DFT results

compound & symmetry & theory & result \\
\hline
α′-calcium tetrahydroborate & I-42d, tetragonal & r²SCAN & dE_g/dP -215 meV/GPa; computed volumetric deformation potential of the energy gap 2.67 eV; computed direct band gap deformation potential ∂E$_{g}$,dir/∂ln V 2.67 eV; inverse volume compressibility 12.4 GPa \\
Ca4CrCo2C5 & C2/m & r²SCAN & ΔH$_{f}$ -0.09 eV atom⁻¹ \\
monoclinic Ca$_{3}$Pu$_{2}$ZrN$_{6}$ & C2/m, monoclinic & r²SCAN & magnitude of m$_{s}$(Pu) with SOC 3.49 μ_B; total spin moment (SOC included) 7.70 μB per formula unit \\
triclinic C$_{10}$H$_{3}$Br$_{2}$Cl$_{2}$IN$_{2}$ & P1, triclinic & r2SCAN+rVV10 & second-order elastic constant C$_{45}$ 0.4 GPa; second-order elastic constant C$_{46}$ 0.8 GPa; second-order elastic constant C$_{56}$ 0.4 GPa \\